First-principles data

gaseous In(SiMe3)Cl2 (name: dichloro(trimethylsilyl)indium) was studied in B2GP-PLYP-D3(BJ)//ωB97X-D3(BJ) (remark: not checked against measurements), where its first vertical ionization energy equals 9.44 eV, its adiabatic ionisation energy equals 8.68 eV, its vertical EA equals 0.43 eV, its EA_adiab equals 1.49 eV and its vertical photodetachment energy of the anion equals 2.43 eV. Within r²SCAN-D4//ωB97X-D3(BJ), gaseous AlH3(thf) (name: trihydrido(tetrahydrofuran)aluminium) (remark: not checked against measurements) is found to have a first vertical ionization energy of 9.35 eV and an adiabatic ionisation energy of 8.19 eV. gaseous SrI2 (name: strontium diiodide) was studied in CCSD(T)//ωB97X-D3(BJ) (remark: not checked against measurements), where its first vertical ionization energy equals 9.08 eV, its adiabatic ionization energy (AIE) including structural rearrangement of the cation equals 8.27 eV and its EA_adiab equals 1.32 eV. Within r²SCAN-D4//ωB97X-D3(BJ), gaseous Nb(NEt2)2 (name: bis(diethylamido)niobium) (remark: not checked against measurements) is found to have a first vertical ionization energy of 5.77 eV, an adiabatic ionization energy (AIE) including structural rearrangement of the cation of 5.42 eV, a vertical EA of 0.04 eV, an EA_adiab of 0.10 eV and a vertical photodetachment energy of the anion of 0.08 eV. gaseous Hf(NMe2) (name: (dimethylamido)hafnium) was studied in ωB97M-V//ωB97X-D3(BJ) (remark: not checked against measurements), where its first vertical ionization energy equals 6.02 eV and its adiabatic ionisation energy equals 5.90 eV. gaseous AsH2(NHMe) (name: (methylamino)arsine) was studied in ωB97M-V//ωB97X-D3(BJ) (remark: not checked against measurements), where its first vertical ionization energy equals 9.12 eV and its adiabatic ionisation energy equals 8.23 eV. gaseous InOBr (name: bromooxoindium) was studied in CCSD(T)//ωB97X-D3(BJ) (remark: not checked against measurements), where its first vertical ionization energy equals 9.67 eV, its adiabatic ionization energy (AIE) including structural rearrangement of the cation equals 8.79 eV, its vertical EA equals 1.05 eV, its EA_adiab equals 2.04 eV and its vertical photodetachment energy of the anion equals 3.23 eV. Within B2GP-PLYP-D3(BJ)//ωB97X-D3(BJ), gaseous AlMeI (name: iodo(methyl)aluminium) (remark: not checked against measurements) is found to have a first vertical ionization energy of 7.49 eV, a vertical EA of 1.18 eV, an EA_adiab of 1.70 eV and a vertical photodetachment energy of the anion of 2.06 eV.